At the LDA level, ordered ZrSi0.5Ge0.5O4 [I-4m2, no. 119] shows a calculated band gap of 4.8 eV.
According to HSE06, HoNiBi [F-43m] has a calculated band gap of 0.0 eV.